{"formula": "calcium and zirconium co-doped AlN, hexagonal BN-like polymorph with planarity enforced, 8.33% and 8.33% of cation sites respectively", "case": "in-plane lattice fixed to that of wurtzite (0001) at 0% biaxial strain, one Al40Ca4Zr4N48 special quasirandom structure", "xc": "r²SCAN", "remark": "not checked against measurements", "energy relative to the wurtzite film [meV per formula unit]": 367.7}